DFT results

| formula | symmetry | case | theory | remark | result |
|---|---|---|---|---|---|
| YAG (Y3Al5O12) | Ia-3d | nitrogen substituting for oxygen (N_O) | HSE06 | a further charge may be stable; not checked against measurements | lowest stable charge state -1 e |
| a-InGaZnO4 (cooling rate 270 K/ps) | - | Ga atom (bonded to 6 O at 1.91 to 2.19 Å), melt-quench model no. 6, without defects | HSE06 on r2SCAN geometries | such values missed their lab check; a learned potential made the glass | ⁷¹Ga C_Q -5.8 MHz |
| SiCl4 on fluorinated α-Al2O3(1-102) (8.2 terminal and 8.2 bridging F per nm²) | - | coverage 0.82 per nm², reacted: split into SiCl3 (on F) and Cl (on Al), 1 Si-Cl bond opened | ωB97M-V//r2SCAN+rVV10 | not checked against measurements; the surface is metastable, as it has a lower form; other products may be lower | energy change on reactive adsorption of the gas-phase molecule (negative if exothermic) -1.97 eV |
| polar orthorhombic (Pca21) ZrO2 with N on 3.12% of the anion sites and compensating vacancies on 1.56% of the O sites | - | stress-free, Zr32O61N2 cell, single domain, axis 1 the long one and 3 along the polarization as counted from fluorite | r²SCAN | not checked against measurements | piezoelectric coefficient e33 -1.09 C/m2; piezoelectric coefficient e31 -1.58 C/m2; piezoelectric coefficient e32 -1.65 C/m2; piezoelectric coefficient e15 -0.23 C/m2; piezoelectric coefficient e24 0.71 C/m2 |
| wurtzite AlN | P63mc | aluminum vacancy neighboring a nitrogen vacancy (V_Al–V_N), charge -1, spin 1/2, about Cs symmetry, nucleus: Al with 4 N at 1.88 to 1.90 Å, 3.02 Å from the atom with the most spin, mean of 2 alike | r2SCAN on HSE06 geometries | the isotropic part lacks core polarization | a_iso(²⁷Al) 6.42 MHz; axial part b of the aluminum-27 hyperfine interaction (A∥ = A_iso + 2b) 0.50 MHz |
| SiH2/Ru(0001), clean surface | - | adsorbed as the whole molecule, 0.99 per square nanometre | vdW-DF2 | partly dissociated, with a bond stretched by over 18%; at best metastable, as a reacted form is lower in r2SCAN+rVV10 | shortest bond length between an Si atom of the adsorbate and an Ru atom of the surface 2.42 Å |
| non-polar orthorhombic (Pbcn) HfO2 with Ce on 12.5% of the cation sites | - | stress-free, one quasi-random Hf28Ce4O64 cell | HSE06 on r2SCAN+rVV10 geometries | not checked against measurements | total energy difference with respect to the polar Pca2_1 polymorph 5.9 meV per formula unit |
| wurtzite ZnS with Mg on 8.33% of the cation sites | - | stress-free, one quasi-random Zn44Mg4S48 cell | r2SCAN+rVV10 | the same calculation in HSE06 missed its lab check | computed VBM–CBM gap (counting any defect levels) 2.86 eV |
| Sn(NMe2)4 adsorbed on fluorinated monoclinic ZrO2(-111), with 18.0 F per nm² | - | adsorbed as the whole molecule, 0.75 per square nanometre | ωB97M-V//r2SCAN+rVV10 | not checked against measurements; the surface is metastable, as it has a lower form; a bond of the surface opens | E_slab+ads − E_slab − E_ads,free -2.23 eV |
| single O adatom on 1L-WSe2 | - | - | rev-vdW-DF2 | the same calculation in r2SCAN+rVV10 missed its lab check on barriers; the saddle lies beneath the surface | Ea for hopping along the fast-diffusion direction 2.169 eV |
| β-Si3N4(0001) (clean surface) | - | etch step *NH + HBr(g) → Br (on 1 Si) + *NH-H (HBr splitting its H-Br bond; once the site has reacted with 1 HBr), 1.50 nm² surface cell | r2SCAN+rVV10 | the surface is metastable, as it has a lower form | zero-point energy term ΔZPE in the reaction barrier from the adsorbed state -0.01 eV; transition-state ZPVE relative to that of the separated reactants 0.04 eV; ΔE_ZPE of adsorption into the pre-reaction state 0.05 eV; ZPE correction to the reaction energy (separated reactants → product) 0.19 eV |
| HfO2:Ca (Pca2₁, 3.12% cation-site substitution, 1.56% of O sites vacant for charge balance) | - | (111) film, +1% biaxial strain, one Hf31CaO63 SQS | PBEsol | not checked against measurements | mean static relative permittivity at constant strain 23.2; static relative permittivity εr along the film normal at constant strain 22.7; mean high-frequency relative permittivity 5.06; long-axis (a) static dielectric constant, strain-clamped 20.5; constant-strain static dielectric constant, b-axis component 25.1; polar-axis (c) static dielectric constant, strain-clamped 23.8 |
| rutile-phase TiO2 containing 1 Ba in place of Ti and 1 vacant O site per 16 formula units | - | lowest-energy config. found, stress σ = 0, s.g. P1 | HSE06 on r2SCAN+rVV10 geometries | not checked against measurements; the rutile cell is partly reconstructed; the rutile cell can't hold a distortion that may lower it | computed VBM–CBM gap 3.76 eV |
| Hf0.5Zr0.5O2:Co (Pca2₁, 9.38% cation-site substitution, 4.69% of O sites vacant for charge balance) | - | zero pressure, one Zr15Hf14Co3O61 SQS | r2SCAN+rVV10 | not checked against measurements | mean high-frequency relative permittivity 4.87 |
| gas-phase reaction Ca(acnac)2 → Ca(acnac) + acnac | - | acnac: 4-methylamino-3-penten-2-onato | PBE0-D3(BJ) | not checked against measurements | BDE at 298 K 453.3 kJ/mol; reaction entropy ΔSr (298 K, 1 bar) 200 J/(mol K) |
| Pca2₁ Hf0.5Zr0.5O2 with Al on 6.25% and Ta on 6.25% of the cation sites | - | stress-free, single Hf14Zr14Al2Ta2O64 special quasirandom structure, lowest-barrier path found without constraints for polarization reversal in 32 formula units | HSE06 on r2SCAN+rVV10 geometries | - | computed VBM–CBM gap (at the transition state) 5.52 eV |
| Br atom loss from gaseous BFBr to form BF | - | - | PBE0-D3(BJ)//ωB97X-D3(BJ) | not checked against measurements | BDE at 0 K 2.40 eV |
| diamond cubic Si | - | substitutional carbon dopant neighboring a substitutional nitrogen dopant (C_Si–N_Si), charge state 0, C_3v symmetry | HSE06 at r2SCAN's lattice | - | average N–Si bond length (3 bonds of the defect N, 64-site supercell, single k-point) 1.841 Å; average C–Si bond length (3 bonds of the defect C, 64-site supercell, single k-point) 1.914 Å |
| HiPr-amd adsorbed on Si-terminated CoSi2(111) | - | HiPr-amd: N,N'-diisopropylacetamidine | r2SCAN+rVV10//rev-vdW-DF2 | the same calculation in rev-vdW-DF2 missed its lab check | chemisorption or physisorption energy (negative if bound) -1.76 eV; E_form (ref. CH4(g), NH3(g), H2(g)) 5.84 eV |
| gaseous V(O)Me2⁺ | - | singlet, cation of: dimethyloxovanadium | ωB97X-D3(BJ) | - | zero-point energy 2.016 eV |
| aqueous conversion of [Cu(C2H4NO2)(H2O)] (distorted T-shaped, singlet, ligand bound by 1 amine N and 1 carboxyl O) to [Cu(C2H4NO2)(H2O)2] (T-shaped, singlet, ligand bound by 1 amine N) | - | balanced by liquid water; ligand, in any protonation state: glycinate | PBE0-D3(BJ)/SMD//B3LYP-D4 with no outer waters | not checked against measurements | standard-state Gibbs free energy change (25 °C) 14.7 kJ/mol |
| surface reaction SiH3N(CH3)2(ads) → SiH2N(CH3)2(ads) + H(ads) on Ni/Si-terminated NiSi(111) initially covered with CH2CHCH2 at 1.7 per nm² | - | surface cell area 1.16 nm² | optB88-vdW//rev-vdW-DF2 | the same calculation in rev-vdW-DF2 missed its lab check on clean surfaces' barriers | apparent activation barrier, referenced to the gas-phase reactant -0.80 eV |
| bromellite (BeO) | - | fluorine substituting for oxygen (F_O), charge state +1, free-carrier scattering neglected, defect concentration 1 × 10²⁰ cm⁻³, directionally averaged | r2SCAN + T-matrix and Boltzmann transport | this method missed its lab check on dopants that give free carriers; the defect's scattering is probably a little low | loss of lattice thermal conductivity (LTC) at 300 K 33 %; 300 K thermal resistivity rise due to defects 1.4 m K/kW |
| trimethylsilylated α-cristobalite SiO2(101) (2.4 OSiMe3/nm², 2.4 OH/nm²) | - | C atom (in a molecule with no bond to the surface; bonded to 2 C and N) of intact adsorbed aniline, 0.61 nm⁻² coverage | r2SCAN on r2SCAN+rVV10 geometries | one of several forms of this termination | ground-state q_Bader(C) 0.29 e; net Bader charge of the core-ionized carbon atom, core-hole charge included -0.86 e; number of electrons gained by the adsorbate on core-hole formation from Bader analysis, which overestimates the charge transfer 0.09 |
| Mo | Im-3m | Ge on Mo's site next to a vacancy of Mo, in the lowest form on its migration path | RPBE | the same calculation in PBEsol missed its lab check | algebraically smallest eigenvalue of Pij, the elastic dipole tensor (positive if the crystal expands) -11.6 eV; second-largest principal component of the elastic dipole tensor (positive if the defect expands the lattice) -10.4 eV; P1 (elastic dipole principal values ordered P1 ≥ P2 ≥ P3, positive for dilatation of the crystal) -10.4 eV |
| wurtzite AlN with Y on 16.7% of the cation sites, with the dopants confined to every second basal plane | - | stress-free, Al40Y8N48 cell | r2SCAN+rVV10 | - | volume per cation 22.94 Å3; c-to-a ratio 1.583; mean u parameter 0.3846 |
| the reaction SiH2Cl2* → SiHCl2* + H* on Si-terminated HfSi(210) (axes b < c < a) | - | - | rev-vdW-DF2 | it probably has a faster way to split | Si-H bond length in the transition state (breaking bond) 1.95 Å; transition-state imaginary-mode wavenumber with immobile slab atoms, sign dropped 352 cm^-1; Bader charge on the adsorbate in the transition state (net) -1.08 e; ΔE_ZPE‡ for the forward reaction -0.08 eV |
| gas-phase dissociative ionization e⁻ + SiMe3Cl → SiMe2Cl⁺ + CH3 + 2 e⁻ | - | - | CCSD(T)//ωB97X-D3(BJ) | not checked against measurements | thermodynamic threshold energy at 0 K 10.70 eV |
| indium gallium oxide (amorphous, 1 In per 5 Ga) | - | Ga atom (bonded to 5 O at 1.81 to 2.30 Å), melt-quench model no. 1, without defects | r2SCAN with semicore states | such values missed their lab check; a learned potential made the glass | ⁷¹Ga C_Q -29.3 MHz |
| gas-phase reaction CH3CHCH2 → CH2CHCH2 + H | - | - | CCSD(T)//PBE0-D3(BJ) | the program warned about an electronic state | enthalpy of reaction at 298 K 367.3 kJ/mol |
| the reaction Al(CH3CH(CH2)CH3)2* → Al(CH3CH(CH2)CH3)* + CH3CH(CH2)CH3* on Al-terminated γ-TiAl(110) | - | - | r2SCAN+rVV10//rev-vdW-DF2 | this method puts whole depositions too far uphill; the slab's lower magnetic state isn't used | reaction energy for separately adsorbed reactants and products -0.05 eV |
| Hf0.5Zr0.5O2:Sr (Pca2₁, 6.25% cation-site substitution, 3.12% of O sites vacant for charge balance) | - | biaxially strained (0%) (111) film, one Hf15Zr15Sr2O62 special quasi-random supercell, monodomain state, direction 1 the long axis and direction 3 the polar axis, with P measured from fluorite | PBEsol | not checked against measurements | C11 341 GPa; C22 338 GPa; C33 343 GPa; C23 115 GPa; C13 112 GPa; C12 136 GPa |